compound; functional; remark; result
cubic Sc2O3(110)/rhombohedral KNdTe2(10-14); r2SCAN+rVV10; -; "work of separation 0.937 J/m²; shortest distance across 2.42 Å; interface dipole -1.34 eV"
hexagonal WN(10-10)/orthorhombic MgB7(010); r2SCAN+rVV10; this method failed a lab check: work of separation; work of separation 2.07 J/m²
tetragonal In(001)/cubic TaC(100), lattice match 2; r2SCAN+rVV10; -; "work of separation 1.11 J/m²; shortest distance across 2.66 Å; contact potential 0.392 eV"
cubic ScF3(110)/rhombohedral LaSb5O12(10-14); r2SCAN+rVV10; -; "work of separation 0.860 J/m²; shortest distance across 2.01 Å; interface dipole 1.56 eV"
cubic Co3O4(110)/orthorhombic Bi2Al4O9(010), lattice match 2; r2SCAN+rVV10; -; "work of separation 0.981 J/m²; shortest distance across 1.97 Å; interface dipole 2.13 eV"
cubic ZrO2(110)/rhombohedral ZnTiO3(10-14); r2SCAN+rVV10; -; "work of separation 1.91 J/m²; shortest distance across 1.88 Å; interface dipole -1.36 eV"
Pm-3m SrHg(100) on P-31m CdAs2O6(10-10); r2SCAN+rVV10; this method failed a lab check: work of separation; work of separation 3.48 J/m²
monoclinic Ba3As14(001)/rhombohedral SrNiF6(10-10); r2SCAN+rVV10; -; "work of separation 1.02 J/m²; shortest distance across 2.18 Å; interface dipole -1.94 eV"